Simulation summary

When ZrCuSiAs (P4/nmm, no. 129) is calculated with DFT (r2SCAN), the cell volume per atom is 16.2 A^3/atom.
We ran DFT (r2SCAN) on Y3CdN (Imma) and found that its bulk modulus B_0 is 86 GPa.